Computed values

When Cu3AgGe2S4Te2 (P1) is calculated with DFT (LDA) (remark: doubtful: it includes the strain energy of another functional's geometry), the energy relative to the composition-weighted average of Ag₂GeS₂Te and Cu₂GeS₂Te in their Imm2 forms is 2.677 meV per atom.